First-principles data

half-Heusler LiCdAs(110) surface (#216), LiCdAs termination above LiCdAs, from the bulk band edges
functional: HSE06 hybrid DFT
ionization energy: 4.46 eV

monoclinic LaGeS3(010) surface (#14), half a layer of S termination above half a layer of S, La, Ge, S, S, Ge, La and 2 S, from the bulk band edges
functional: HSE06 hybrid DFT
ionization energy: 6.52 eV

tetragonal AgCuIn2S4(103) surface (#121), half a layer of Ag termination above S, from the bulk band edges
functional: HSE06 hybrid DFT
ionization energy: 5.90 eV

Cu2InBSe4 (I-4), (110) surface, ending in Se over CuB, from the bulk band edges
functional: r2SCAN meta-GGA
ionization energy: 5.31 eV

tetragonal HfTi2Pd4Sb4(101) surface (#121), half a layer of Sb termination above Pd, from the bulk band edges
functional: r2SCAN meta-GGA
ionization energy: 4.68 eV

tetragonal Sr8Bi4OF2(101) surface (#139), half a layer of SrO termination above Sr, from the bulk band edges
functional: r2SCAN+rVV10
ionization energy: 2.77 eV

SrY2O4 (Cmcm), (001) surface, ending in O over Y, from the bulk band edges
functional: r2SCAN meta-GGA
ionization energy: 5.47 eV

cubic Zn2Ge3O8(100) surface (#212), half a layer of Zn termination above Ge3O8, 2 Zn, Ge3O8, 2 Zn, Ge3O8 and 2 Zn, from the bulk band edges
functional: HSE06 hybrid DFT
ionization energy: 8.81 eV

monoclinic copper germanate(100) surface (#14), half a layer of O termination above half a layer of Ge, half a layer of O and O, from the bulk band edges
functional: HSE06 hybrid DFT
ionization energy: 7.96 eV

cubic double perovskite Sr2CrNbO6(100) surface, Sr2O2 termination above CrNbO4, from the bulk band edges
functional: r2SCAN+U
ionization energy: 3.34 eV

GdTa3O9 (C2/m), (201) surface, ending in Gd over 2 O, from the bulk band edges
functional: HSE06 hybrid DFT
ionization energy: 7.15 eV

BaCu2SnSe4 (Ama2), (010) surface, ending in Se over 2 Ba, from the bulk band edges
functional: HSE06 hybrid DFT
ionization energy: 4.09 eV